Formula	Space group	Theory	Remark	Formation energy from the elements [eV atom⁻¹]
Sr2HfTiO6	P4/m	DFT (r2SCAN)	doubtful: it includes the strain energy of another functional's geometry	-3.60
In4S3Se3	P2/m	PW91	doubtful: it includes the strain energy of another functional's geometry	-0.49